First-principles data

r²SCAN+rVV10 gives the reaction As-Se + HCl → As-Cl + H-Se of one molecule with one As-Se bond in non-crystalline As2Se3 (in the cleavage product of an individual 2.42 Å As–Se bond chosen for a low-lying transition state, target As bearing 3 Se, departing Se shared by 2 As, bridging angle 105°) (remark: a learned potential made the glass; the attacked bond doesn't fully break) a net charge on the attacked As by Bader partitioning of 0.72 e, a q_Bader(leaving Se) of 0.00 e, a Bader charge on the Cl atom of the molecule of -0.60 e and a Bader charge q(H) of the transferred atom of 0.01 e.